Formula & Space group & Case & Theory & Strain energy E$_s$ [meV per atom] & Average in-plane stress (σ$_{xx}$ + σ$_{yy}$)/2 (tensile > 0) [GPa] \\
\hline
Ag$_2$InSn & #65 & +2% equibiaxial strain in (010), other strain components zero & PET-MAD-S 1.6 (machine-learned potential) & 6.644 & 2.415 \\
SnGe & #166 & +3% equibiaxial strain in (0001), other strain components zero & LDA & 19.68 & 3.511 \\